DFT results

With PET-MAD-S 1.6 (machine-learned potential), we obtain for tellurium-site antimony (SbTe) (site 3 of 4) in MoNb2Se2Te4 (space group P3m1, no. 156) (1 in 16) (remark: doubtful: it includes the strain energy of another functional's geometry) a substitutional energy of 0.86 eV.